We ran DD-r2SCAN on a nearest-neighbor F_O–H_i pair in baddeleyite-type hafnium oxide (oxygen site having 3 hafnium neighbours, mean distance 2.08 Å, excess of spin-up over spin-down worth 1 μB at charge +1 and 0 μB at charge 0, charge 0 relaxed to a metastable form) (remark: one charge is never the lowest (negative U)) and found that its configuration-coordinate difference ΔQ between the q = +1 and q = 0 equilibrium geometries is 2.26 amu^½ Å and its largest atom displacement on changing charge state, +1/0 is 0.12 Å. We ran HISS on the Os_Si defect in alpha-quartz silica (P3221, no. 154) (net spin moment: 2 μB for charge -2, 3 μB for charge -3) (remark: an unsure charge correction) and found that its configuration-coordinate difference ΔQ between the q = -2 and q = -3 equilibrium geometries is 4.07 amu^½ Å and its largest atom displacement on changing charge state, -2/-3 is 0.36 Å.